First-principles data

crystal  case  theory  remark  result
TiN(111) covered by a complete O layer continuing the N sublattice, with H on one third of the O atoms  reaction C5H13O3Si* + H2O → C5H14O3Si + OH* at a full inhibitor layer of trimethoxy(propyl)silane (bound by Si(nPr)(OMe)3 + H* → SiC5H13O2* + CH4O; 1.8 per nm²), 1.62 nm² of surface per supercell  r2SCAN+rVV10  this method missed its lab check on layers' densities and losses; a higher saddle may lie on the way  energy barrier with respect to the adsorbed state 2.48 eV; apparent activation energy relative to the separated reactants 1.78 eV
pristine Ru(0001)  reaction Mn(EtCp)2 → C14H17Mn* + H* (by C-H scission; Mn(EtCp)2 = bis(ethylcyclopentadienyl)manganese), 1.01 nm² of surface per supercell  rev-vdW-DF2//r2SCAN+rVV10  r2SCAN+rVV10 missed its lab check on barriers; crowded by its periodic images; the adsorbed molecule has a nearly broken bond  energy barrier with respect to the adsorbed state 0.27 eV
amorphous SiO2 with an OH density of 4.1 nm⁻² and an adsorbed O-Ru(cymene)(chd·H)* left by O-H* + Ru(cymene)(chd)  reaction Ru(cymene)(chd·H)* + H2 → RuH(cymene)* + chd·H2, 1.45 nm² of surface per supercell  r2SCAN+rVV10  not checked against measurements; a higher saddle may lie on the way; a lower path may exist; a structure isn't fully relaxed; one patch of a glass that a learned potential made; the precursor's own reaction is doubtful; the slab has a lower form  energy barrier with respect to the adsorbed state 1.41 eV; apparent activation energy relative to the separated reactants 1.28 eV
amorphous HfO2 surface with OH groups at a density of 6.7 nm⁻², following the adsorption step Ru(PhEt)(Et-chd) + O-H* → O-Ru(PhEt)(Et-chd·H)*  reaction Ru(PhEt)(Et-chd·H)* + H2 → RuH(PhEt)* + Et-chd·H2, 1.19 nm² of surface per supercell  rev-vdW-DF2//r2SCAN+rVV10  not checked against measurements; a lower path may exist; one patch of a glass that a learned potential made; the precursor's own reaction is doubtful; the saddle may be that of another motion  energy barrier with respect to the adsorbed state 1.12 eV; apparent activation energy relative to the separated reactants 0.97 eV
wurtzite CoO(0001) with 5.7 bridging OH per nm² (a model of cobalt's native oxide)  reaction C2H5O* + H2 → EtOH + H* at a full inhibitor layer of ethanol (bound by EtOH + OH* → C2H5O* + H2O; 5.7 per nm²), 1.40 nm² cell  optB88-vdW//r2SCAN+rVV10  r2SCAN+rVV10 missed its lab check on layers' densities and losses; includes a rearrangement of the surface; the reference surface relaxed to a lower form; this method nearly closes the oxide's gap  energy barrier with respect to the adsorbed state 0.57 eV
pristine W(110)  reaction Mo(PhEt)2 → C16H19Mo* + H* (by C-H scission; Mo(PhEt)2 = bis(ethylbenzene)molybdenum) at a full inhibitor layer of butanethiol (bound by BuSH → C4H9S* + ½ H2; 6.1 per nm²), less one molecule per cell,, 1.48 nm² of surface per supercell  rev-vdW-DF2//r2SCAN+rVV10  not checked against measurements; an unconfirmed saddle; the reference layer relaxed to a lower form  energy barrier with respect to the adsorbed state 1.81 eV
bare Cu(100)  reaction Ru(EtCp)2 → C14H17Ru* + H* (by C-H scission; Ru(EtCp)2 = bis(ethylcyclopentadienyl)ruthenium), 1.01 nm² cell  rev-vdW-DF2//r2SCAN+rVV10  r2SCAN+rVV10 missed its lab check on barriers; crowded by its periodic images  energy barrier with respect to the adsorbed state 1.16 eV
dimerized (100) face of Si0.5Ge0.5 (2×1 reconstruction, every dimer atom singly H-terminated)  reaction Si-H* + Hf(NEtMe)4 → Si-Hf(NEtMe)3* + HNEtMe (Hf(NEtMe)4 = tetrakis(ethylmethylamido)hafnium), 1.22 nm² of surface per supercell  r2SCAN+rVV10  this method missed its lab check on barriers; crowded by its periodic images; one random arrangement of the alloy  energy barrier with respect to the adsorbed state 0.58 eV
β-Si3N4(0001) with 6.0 Si-H/nm² and 6.0 NH/nm²  reaction N-H* + RuCp2 → N-Ru(C5H5)* + CpH (RuCp2 = bis(cyclopentadienyl)ruthenium), 1.50 nm² of surface per supercell  optB88-vdW//r2SCAN+rVV10  r2SCAN+rVV10 missed its lab check on barriers  energy barrier with respect to the adsorbed state 2.96 eV; apparent activation energy relative to the separated reactants 2.23 eV
pristine Co(0001)  reaction C5H7O2* + H2O → Hacac + OH* at a full inhibitor layer of acetylacetone (enol) (bound by Hacac → C5H7O2* + ½ H2; 2.7 per nm²), 1.47 nm² of surface per supercell  r2SCAN+rVV10  this method missed its lab check on layers' densities and losses; a higher saddle may lie on the way  energy barrier with respect to the adsorbed state 0.85 eV; apparent activation energy relative to the separated reactants 0.45 eV
OH/H-terminated Si(100)-(2×1) (one of each per dimer, all OH on the same side of the dimer row)  reaction O-H* + Hf(MeCp)2Me(OMe) → O-Hf(MeCp)2(OMe)* + CH4 (Hf(MeCp)2Me(OMe) = methoxo(methyl)bis(methylcyclopentadienyl)hafnium), 1.18 nm² of surface per supercell  rev-vdW-DF2//r2SCAN+rVV10  r2SCAN+rVV10 missed its lab check on barriers  energy barrier with respect to the adsorbed state 0.62 eV; apparent activation energy relative to the separated reactants -0.34 eV